{"compound": "AgTeO3", "space_group": "R-3", "method": "r2SCAN", "average volume per atom [Å^3/atom]": 12.8}